First-principles data

Calculations on monoclinic potassium hexabromotellurate(IV) (space group P2_1/c) with r2SCAN+rVV10 yield a formation energy of -1.16 eV per atom.
With r2SCAN, we obtain for PbYO2Cl (space group I4mm) a calculated density of 6.17 g/cm³.
With r2SCAN+D4, averaged at 300 K, we obtain for HgCdAsBr (space group Pmma) an avg. mh* of 0.52 m_0.
With r2SCAN, we obtain for Li3PtSi (space group P6_3/mmc) a formation energy of -0.60 eV per atom.